{"formula": "dissociative electron attachment to gas-phase As(NH2)2 forming NH2⁻ and As(NH2)", "xc": "CCSD(T)//ωB97X-D3(BJ)", "remark": "not checked against measurements; a ground state's spin is unsure", "thermochemical threshold energy at 0 K [eV]": 2.07}
{"formula": "the gas-phase dissociative ionization e⁻ + ZnMe(nPr) → Zn(nPr) + CH3⁺ + 2 e⁻", "xc": "B2GP-PLYP-D3(BJ)//ωB97X-D3(BJ)", "remark": "not checked against measurements", "thermochemical threshold energy at 0 K [eV]": 12.77}
{"formula": "the gas-phase dissociative ionization e⁻ + SiH2(NH2)2 → SiH2(NH2)⁺ + NH2 + 2 e⁻", "xc": "ωB97M-V//ωB97X-D3(BJ)", "remark": "not checked against measurements", "thermochemical threshold energy at 0 K [eV]": 11.18}
{"formula": "electron-attachment-induced CO loss from gas-phase CoCl(CO)2 giving CoCl(CO)⁻", "xc": "B2GP-PLYP-D3(BJ)//ωB97X-D3(BJ)", "remark": "not checked against measurements", "thermochemical threshold energy at 0 K [eV]": -0.32}
{"formula": "gas-phase dissociative ionization e⁻ + Ta(NEt2)2 → Ta(NEt2)⁺ (rearranged) + NEt2 + 2 e⁻", "xc": "ωB97M-V//ωB97X-D3(BJ)", "remark": "not checked against measurements; a ground state's spin is unsure", "thermochemical threshold energy at 0 K [eV]": 10.37}
{"formula": "gas-phase dissociative electron attachment e⁻ + SiMe3 → SiMe2 + CH3⁻", "xc": "r²SCAN-D4//ωB97X-D3(BJ)", "remark": "not checked against measurements", "thermochemical threshold energy at 0 K [eV]": 2.93}
{"formula": "dissociative attachment process e + RuBr2(CO)3 → Br + RuBr(CO)3⁻ in the gas phase", "xc": "r²SCAN-D4//ωB97X-D3(BJ)", "remark": "not checked against measurements", "thermochemical threshold energy at 0 K [eV]": -0.29}
{"formula": "dissociative attachment process e + Si2H5Cl → H + SiH3SiHCl⁻ in the gas phase", "case": "parent molecule: chlorodisilane", "xc": "ωB97M-V//ωB97X-D3(BJ)", "remark": "not checked against measurements", "thermochemical threshold energy at 0 K [eV]": 1.55}
{"formula": "the gas-phase dissociative electron attachment e⁻ + GaH3(PMe3) → GaH2(PMe3) + H⁻", "xc": "ωB97M-V//ωB97X-D3(BJ)", "remark": "not checked against measurements", "thermochemical threshold energy at 0 K [eV]": 2.69}
{"formula": "dissociative electron attachment to gas-phase CH2FCH=CH2 forming CH2FCHCH⁻ + H", "case": "parent molecule: 3-fluoropropene", "xc": "ωB97M-V//ωB97X-D3(BJ)", "remark": "not checked against measurements", "thermochemical threshold energy at 0 K [eV]": 3.51}
{"formula": "the gas-phase dissociative electron attachment e⁻ + SnF3 → SnF2⁻ + F", "xc": "CCSD(T)//ωB97X-D3(BJ)", "remark": "not checked against measurements", "thermochemical threshold energy at 0 K [eV]": 1.51}
{"formula": "NH2⁺ + SnH(NH2)2 + 2e⁻ fragmentation channel of gas-phase SnH(NH2)3 under electron impact", "xc": "CCSD(T)//ωB97X-D3(BJ)", "remark": "not checked against measurements", "thermochemical threshold energy at 0 K [eV]": 14.35}
{"formula": "gas-phase dissociative ionization e⁻ + TiCl3(SMe) → TiCl3⁺ + SMe + 2 e⁻", "xc": "r²SCAN-D4//ωB97X-D3(BJ)", "remark": "not checked against measurements", "thermochemical threshold energy at 0 K [eV]": 11.57}
{"formula": "I⁻ production by DEA to gas-phase CHFBrI with CHFBr as the neutral fragment", "xc": "B2GP-PLYP-D3(BJ)//ωB97X-D3(BJ)", "remark": "not checked against measurements", "thermochemical threshold energy at 0 K [eV]": -0.87}
{"formula": "the gas-phase dissociative ionization e⁻ + AsHBr → AsBr⁺ + H + 2 e⁻", "xc": "PBE0-D3(BJ)//ωB97X-D3(BJ)", "remark": "not checked against measurements", "thermochemical threshold energy at 0 K [eV]": 11.47}
{"formula": "gas-phase dissociative electron attachment e⁻ + Ta(NtBu)(NH2)3 → Ta(NH2)3 + NtBu⁻", "xc": "ωB97M-V//ωB97X-D3(BJ)", "remark": "not checked against measurements", "thermochemical threshold energy at 0 K [eV]": 5.77}
{"formula": "H⁻ production by DEA to gas-phase RuHCl3 with RuCl3 as the neutral fragment", "xc": "PBE0-D3(BJ)//ωB97X-D3(BJ)", "remark": "not checked against measurements; a ground state's spin is unsure", "thermochemical threshold energy at 0 K [eV]": 1.63}
{"formula": "dissociative electron ionisation of an isolated GeHF2Cl molecule into GeF2Cl⁺, atomic hydrogen and 2 outgoing electrons", "xc": "B2GP-PLYP-D3(BJ)//ωB97X-D3(BJ)", "remark": "not checked against measurements", "thermochemical threshold energy at 0 K [eV]": 12.84}
{"formula": "gas-phase ion-pair formation e⁻ + CH3C≡CH → C2H⁻ + CH3⁺ + e⁻", "case": "parent molecule: propyne", "xc": "PBE0-D3(BJ)//ωB97X-D3(BJ)", "remark": "not checked against measurements", "thermochemical threshold energy at 0 K [eV]": 12.55}
{"formula": "gas-phase dissociative electron attachment e⁻ + GaMe2(SMe) → GaMe2⁻ + SMe", "xc": "CCSD(T)//ωB97X-D3(BJ)", "remark": "not checked against measurements", "thermochemical threshold energy at 0 K [eV]": 2.60}
{"formula": "gas-phase dissociative ionization e⁻ + FeCp(SiH3)(CO)2 → FeCp(SiH3)(CO) + CO⁺ + 2 e⁻", "xc": "B2GP-PLYP-D3(BJ)//ωB97X-D3(BJ)", "remark": "not checked against measurements; the double hybrid and the other functionals disagree; spin-contaminated", "thermochemical threshold energy at 0 K [eV]": 17.11}
{"formula": "gas-phase dissociative electron attachment e⁻ + GeMe(NH2) → GeMe + NH2⁻", "xc": "CCSD(T)//ωB97X-D3(BJ)", "remark": "not checked against measurements", "thermochemical threshold energy at 0 K [eV]": 3.08}
{"formula": "gas-phase dissociative electron attachment e⁻ + Zn(CH2SiMe3)Cl → ZnCl + CH2SiMe3⁻", "xc": "PBE0-D3(BJ)//ωB97X-D3(BJ)", "remark": "not checked against measurements", "thermochemical threshold energy at 0 K [eV]": 2.42}
{"formula": "gas-phase dissociative ionization e⁻ + GeCl(OMe) → Ge(OMe)⁺ + Cl + 2 e⁻", "xc": "r²SCAN-D4//ωB97X-D3(BJ)", "remark": "not checked against measurements", "thermochemical threshold energy at 0 K [eV]": 10.90}
{"formula": "the gas-phase dissociative ionization e⁻ + MoCl(CO)3 → Mo(CO)3⁺ + Cl + 2 e⁻", "xc": "r²SCAN-D4//ωB97X-D3(BJ)", "remark": "not checked against measurements", "thermochemical threshold energy at 0 K [eV]": 11.87}
{"formula": "gas-phase ion-pair formation e⁻ + GaH2(NHMe) → GaH2⁻ + NHMe⁺ (rearranged) + e⁻", "xc": "CCSD(T)//ωB97X-D3(BJ)", "remark": "not checked against measurements", "thermochemical threshold energy at 0 K [eV]": 8.55}
{"formula": "dissociative attachment process e + Cl2O → Cl + ClO⁻ in the gas phase", "xc": "B2GP-PLYP-D3(BJ)//ωB97X-D3(BJ)", "remark": "not checked against measurements", "thermochemical threshold energy at 0 K [eV]": -0.88}
{"formula": "gas-phase ion-pair formation e⁻ + iPr-amd → CH3CNCH(CH3)2⁺ + NiPr⁻ + e⁻", "case": "parent molecule: the neutral radical of the N,N'-diisopropylacetamidinato ligand", "xc": "r²SCAN-D4//ωB97X-D3(BJ)", "remark": "not checked against measurements", "thermochemical threshold energy at 0 K [eV]": 8.58}
{"formula": "gas-phase ion-pair dissociation e⁻ + SiHClBr2 → SiHClBr⁺ + Br⁻ + e⁻", "xc": "r²SCAN-D4//ωB97X-D3(BJ)", "remark": "not checked against measurements", "thermochemical threshold energy at 0 K [eV]": 8.34}
{"formula": "gas-phase dissociative electron attachment e⁻ + BMe2F → BMe2 + F⁻", "xc": "ωB97M-V//ωB97X-D3(BJ)", "remark": "not checked against measurements", "thermochemical threshold energy at 0 K [eV]": 4.02}
{"formula": "dissociative attachment process e + W(CF3)F5 → F + W(CF3)F4⁻ in the gas phase", "xc": "B2GP-PLYP-D3(BJ)//ωB97X-D3(BJ)", "remark": "not checked against measurements", "thermochemical threshold energy at 0 K [eV]": 1.47}
{"formula": "the gas-phase ion-pair formation e⁻ + Si(nPr)Cl2 → Si(nPr)Cl⁺ + Cl⁻ + e⁻", "xc": "r²SCAN-D4//ωB97X-D3(BJ)", "remark": "not checked against measurements", "thermochemical threshold energy at 0 K [eV]": 8.01}